DFT results

- MgAgCu(001) slab [P4/nmm], t_film = 10.0 Å: r²SCAN work function Φ 4.05 eV
- Fe6Ga2Al(100) slab [C2/m], t_film = 3.9 Å: HSE (remark: doubtful: the cells may differ in a second way, such as a distortion that only some of them made, so their differences needn't come from the stated change) net spin moment 1.98 μB per atom
- Ti2In5 [P4/mbm]: HSE (remark: doubtful: it includes the strain energy of another functional's geometry) ΔHf -0.20 eV atom⁻¹
- Ba3Ga3Si2TaO14 [P321], gallium-site zinc, 1 out of 6: r2SCAN+D3(BJ) calculated largest spacing between adjacent energy levels near the Fermi level 4.098 eV, calculated energy gap between occupied and unoccupied states 0.092 eV
- Ba3MgGe2(010) slab [Ibam], t_film = 7.7 Å: HSE (remark: doubtful: it includes the strain energy of another functional's geometry) surface energy per unit area 0.40 J/m^2
- Ti2Co3Al(100) slab [Cmmm], t_film = 8.2 Å: GGA-PBEsol net spin moment 0.00 μB per atom
- Zr2Nb3Fe [R-3m], iron-site ruthenium, 1 out of 4: HSE D(E) averaged from about 0.4 eV below to about 0.4 eV above EF 0.672 states/eV per atom
- HgBi2 [P-3m1]: rVV10 D(E) averaged from about 0.2 eV below to about 0.2 eV above EF 0.314 states/eV per atom
- Sc2VIr5B2 [P4/mbm]: TM D(E) averaged from about 0.4 eV below to about 0.4 eV above EF 0.449 states/eV per atom, spin polarisation near the Fermi level 29.96 %, largest single-site spin moment (m_max) 0.925 μ_B
- Hf8Si [I4/mmm]: LDA D(E) averaged from about 0.4 eV below to about 0.4 eV above EF 1.017 states/eV per atom
- GeS2 [I-42d], germanium-site titanium, 1 out of 10: GW (G₀W₀@r2SCAN) calculated largest spacing between adjacent energy levels near the Fermi level 3.381 eV, calculated energy gap between occupied and unoccupied states 3.381 eV; vs experiment: undoped GeS2 (phase not stated): band gap = 3.4 eV
- Ti4Ru5Si [P4/mmm]: GGA-PBEsol D(E) averaged from about 0.2 eV below to about 0.2 eV above EF 0.189 states/eV per atom, GH 119.0 GPa, Young's modulus (Voigt–Reuss–Hill average) 307.1 GPa, elastic stiffness c11 452.7 GPa, elastic stiffness c12 135.6 GPa, elastic stiffness c13 140.1 GPa
- Li2BaSrSb2(11-20) slab [P-3m1], t_film = 12.1 Å: HISS calculated E_gap 1.72 eV
- beta-HfMo2O8 [C2/c], Bi substituting for Hf, 1 in 4: vdW-DF2 total spin moment ms of the cell 0.979 μ_B, largest single-site spin moment (m_max) 0.170 μ_B
- WMo2VS8 [P-6m2], neutral oxygen interstitial, 36-atom supercell: GGA-PBEsol D(E) averaged from about 0.4 eV below to about 0.4 eV above EF 0.232 states/eV per atom, total spin moment ms of the cell 0.000 μ_B, largest single-site spin moment (m_max) 0.000 μ_B
- RhPtGa4 [P4/mmm], gallium-site zinc, 1 out of 16: HSE D(E) averaged from about 0.4 eV below to about 0.4 eV above EF 0.365 states/eV per atom